Calculated properties

Formula  System  Theory  Pb–F bond length [angstrom]  Pb–O(H2O) bond length [angstrom]
[PbF2(H2O)] dissolved in water  distorted trigonal pyramidal, singlet  B3LYP-D4/C-PCM with no outer waters  2.208  2.548